Simulation summary

DFT-PBEsol predicts that Ta6NbMo in Cmmm has an electronic density of states near the Fermi level (within about 0.4 eV) of 1.228 states/eV per atom.
BLYP gives Ti2FeIr2PdZnGa in I212121 an electronic density of states near the Fermi level (within about 0.4 eV) of 0.385 states/eV per atom, a spin polarization near the Fermi level of 10.14 % and a maximum atom-resolved spin moment of 0.519 μB.
PBEsol+SOC gives the Co_Ni defect (site 2 of 3) in Ni6Sb in P4/mmm (1/24 substitution) an electronic density of states near the Fermi level (within about 0.4 eV) of 1.301 states/eV per atom, a total spin magnetic moment of the cell of 9.265 μB, a maximum atom-resolved spin moment of 1.824 μB and a magnitude of the largest atomic orbital magnetic moment of 0.081 μB.
DFT-r2SCAN predicts that Nb10C7 in C2/m has an electronic density of states near the Fermi level (within about 0.4 eV) of 0.413 states/eV per atom.
DFT-PBEsol gives the Gd_Ti defect in Ti2C in I41/amd (1/16 substitution) an electronic density of states near the Fermi level (within about 0.4 eV) of 0.587 states/eV per atom, a spin polarization near the Fermi level of -1.15 %, a total spin magnetic moment of the cell of 7.109 μB and a maximum atom-resolved spin moment of 6.820 μB.
BEEF-vdW gives Ti3PdPt2In3 in P-6 an electronic density of states near the Fermi level (within about 0.4 eV) of 0.709 states/eV per atom, a spin polarization near the Fermi level of 13.40 % and a maximum atom-resolved spin moment of 0.404 μB.
rev-vdW-DF2 gives Ta3NbV2C6 in P3m1 an electronic density of states near the Fermi level (within about 0.4 eV) of 0.414 states/eV per atom.
optB88-vdW predicts that Ti6Ir7Al16 in Fm-3m (remark: doubtful) has an electronic density of states near the Fermi level (within about 0.4 eV) of 0.522 states/eV per atom.
DFT-r2SCAN gives the Sn_Pt defect in damiaoite (PtIn2) (6.25% Sn-doped) (remark: doubtful) an electronic density of states near the Fermi level (within about 0.4 eV) of 0.336 states/eV per atom.
vdW-DF3-opt1 gives Ba2SrAlO in P4/mmm an electronic density of states near the Fermi level (within about 0.4 eV) of 0.675 states/eV per atom.
DFT-PBEsol gives the La_Sr defect in BaSrZnAl in R3m (1/7 substitution) an electronic density of states near the Fermi level (within about 0.4 eV) of 1.028 states/eV per atom.
OFR2 gives CoPdAu2In in P3m1 an electronic density of states near the Fermi level (within about 0.4 eV) of 0.536 states/eV per atom and a maximum atom-resolved spin moment of 2.034 μB.
DFT-PBEsol gives Ta5NbS8 in Pm an electronic density of states near the Fermi level (within about 0.4 eV) of 0.367 states/eV per atom and a mixing energy relative to Nb3S4 and Ta3S4 in the P63/m structure of -2.264 meV/atom.
DFT-HSE06 predicts that the Ca_i^0 defect in SrCaAuAl in Amm2 (24-atom host supercell) has an electronic density of states near the Fermi level (within about 0.4 eV) of 0.469 states/eV per atom.
DFT-r2SCAN predicts that the Sn_Si defect in Ti2Mn2Ir2GaSi in P-4m2 (1/4 substitution) has an electronic density of states near the Fermi level (within about 0.4 eV) of 0.417 states/eV per atom, a spin polarization near the Fermi level of -58.91 %, a total spin magnetic moment of the cell of 3.67 μB and a maximum atom-resolved spin moment of 1.189 μB.
MS1 predicts that rutile VO2 in P42/mnm has an electronic density of states near the Fermi level (within about 0.4 eV) of 0.373 states/eV per atom, a spin polarization near the Fermi level of 99.80 % and a maximum atom-resolved spin moment of 1.118 μB.
DFT-r2SCAN predicts that Ti substituting for Sc in ScZnGaAl in Pmmm (1 in 8) has an electronic density of states near the Fermi level (within about 0.4 eV) of 0.293 states/eV per atom.
DFT-r2SCAN predicts that NaTi7Al4N4 in P-3m1 (pair in the middle configuration) has an electronic density of states near the Fermi level (within about 0.4 eV) of 0.414 states/eV per atom and an energy of the pair relative to the two isolated defects of 0.426 eV.
DFT-HSE06 gives Ba2Ag4SbAs3 in P-4m2 an electronic density of states near the Fermi level (within about 0.4 eV) of 0.251 states/eV per atom.
DFT-PBEsol predicts that the N_S defect in Hf2CS in R3m (25% N-doped) has an electronic density of states near the Fermi level (within about 0.4 eV) of 0.214 states/eV per atom.
DFT (LDA) gives RhCu5 in R32 an electronic density of states near the Fermi level (within about 0.4 eV) of 0.534 states/eV per atom.
BEEF-vdW gives the P_B defect in LuFe4B in P6/mmm (1/6 substitution) an electronic density of states near the Fermi level (within about 0.4 eV) of 0.792 states/eV per atom, a spin polarization near the Fermi level of -28.01 %, a total spin magnetic moment of the cell of 42.76 μB and a maximum atom-resolved spin moment of 2.354 μB.
DFT-HSE06 gives the Al_Sn defect in Hf3C2Sn in P63/mmc (1/6 substitution) an electronic density of states near the Fermi level (within about 0.4 eV) of 0.207 states/eV per atom.
DFT-HSE06 predicts that the Si_Ti^0 defect in TiNi5Si in P4/mmm (28-atom host supercell) has an electronic density of states near the Fermi level (within about 0.4 eV) of 0.170 states/eV per atom.